r²SCAN+rVV10 run on K3Ce3MnS8 (space group R-3m, no. 166) finished: nearest neighbours (Mn–S) = 2.67 Å, nearest neighbours (Ce–S) = 2.75 Å, nearest neighbours (K–S) = 3.15 Å
HSE06 hybrid DFT run on K2IrTa3O12 (space group R-3m, no. 166) finished: sizes of the largest moments within atomic spheres (Ir) = 0.84 μB, sizes of the largest moments within atomic spheres (O) = 0.11 μB